{"formula": "tetragonal lanthanum oxytelluride(103)", "sg": "I4/mmm", "xc": "r²SCAN", "surface energy σ [J/m^2]": 0.7}
{"formula": "orthorhombic Mg7SiN6(112)", "sg": "Ibam", "xc": "r²SCAN", "surface energy σ [J/m^2]": 1.5}
{"formula": "orthorhombic AuSbSe(100)", "sg": "Pca21", "xc": "r2SCAN+D4", "surface energy σ [J/m^2]": 0.2}
{"formula": "monoclinic Ag2Tl2TeS(100)", "sg": "P21/m", "xc": "r2SCAN+rVV10", "remark": "perhaps lowered by a distortion", "surface energy σ [J/m^2]": 0.4}